Calculated properties

La2NiAl4Ge2 (I4/mmm), (100) surface, 6.3 Å thin film; DFT (r2SCAN); mean NN distance 2.644 Å; z_max − z_min of the slab's atomic positions 4.348 Å; shortest interatomic distance d_min 2.331 Å
Zr4AlIn (Amm2); MACE-MPA-0 (machine-learned potential); arithmetic mean of the Voigt and Reuss shear moduli 49.89 GPa; E_VRH 128.8 GPa; energy of mixing ΔE_mix (reference states: Zr2In and Zr2Al, both in space group P63/mmc) 17.34 meV/atom; ν_VRH 0.291; vL (polycrystal) 5.082 km/s; S-wave velocity of the polycrystalline material 2.760 km/s
Sr2Ni2Sn2N (C2/m); DFT (r2SCAN); shortest interatomic distance d_min 1.740 Å
Pd2CuSn (P4/mmm), neutral v_Sn defect, 32-atom supercell, referenced to the pure elements; optB88-vdW (remark: doubtful: it includes the strain energy of another functional's geometry); defect formation energy 1.16 eV